According to DFT (r2SCAN), the neutral Ga vacancy in Ti3Ga2N (space group P4_132, no. 213) (24-atom simulation cell) has a density of states within about 0.4 eV of the Fermi level of 0.798 states/eV per atom.
At the PET-OMat-S+D3(BJ) (machine-learned potential) level, TiSn3S3Se5 (space group Pm, no. 6) shows a shear modulus (Hill average) of 17.29 GPa, a Young's modulus (Hill average) of 44.34 GPa and a Poisson's ratio (Hill average) of 0.282.